{"formula": "intermetallic YAu2Al", "sg": "Fm-3m", "xc": "MS-PBEl", "mean atomic volume [Å³/atom]": 19.5}
{"formula": "intermetallic ZrRuPtZn", "sg": "Pmmm", "xc": "rev-vdW-DF2", "density of states within about 0.2 eV of the Fermi energy [states/eV per atom]": 0.183, "mean magnitude of the group velocity on the Fermi surface [10⁵ m/s]": 5.566}